First-principles data

GGA-PBEsol predicts that the (100) TiSi2-type TiGe2 surface (6.3 Å thin film) has an E_vac − EF of 4.1 eV.
GGA-PBEsol predicts that the (100) laurionite-type HPbOBr surface (7.3 Å thin film) has an electron affinity (EA) of 3.7 eV.
PET-OMat-S (machine-learned potential) gives Ru2IrNi2Al5 [P4mm, no. 99] a mean atomic volume of 13 Å3/atom.
vdW-DF-C09 gives v_In^{0} in AlInO3 [R32, no. 155] (vs. pure elements, 40 atoms/cell) an E_form of 7.5 eV.
GGA-PBEsol predicts that V substituting for Zr in Zr3O [P6322] (1 in 18) has an energy of substitution of 1.2 eV.
GGA-PBE predicts that the (11-20) Al2BAs3 surface [P3m1, no. 156] (9.5 Å thin film) has an electron affinity (EA) of 4.4 eV.
SevenNet-l3i5 (machine-learned potential) gives a neutral O interstitial in RhPb2 [I4/mcm] (24-atom cell, Rh-rich) an E_form of -1.2 eV.
GGA-PBEsol gives MgCN2 [C2/m] a mean electronic dielectric constant ε∞ of 3.380 and a mean long-wavelength refractive index of 1.839.